Computed values

## cubic AlSb(110) surface (F4̄3m), 13.1 Å film
DFT (PBEsol) results
calculated smallest direct gap: 1.147 eV
experimental value: bulk AlSb (zincblende, F-43m): smallest direct gap 2.3 eV (0 K, at zone centre)

## trigonal TiSiC₂(112̄0) surface (P3m1), 4.9 Å film
DFT (PBEsol) results
calculated smallest direct gap: 0.547 eV